Computed values

## Mg substituting for Al at the Σ5 (310)[001] symmetric tilt grain boundary in L12 Al3Sc, 0.95 solutes per nm² of boundary
RPBE results
remark: not checked against measurements
lowest segregation energy relative to the same kind of site in bulk Al3Sc (negative if bound): -0.29 eV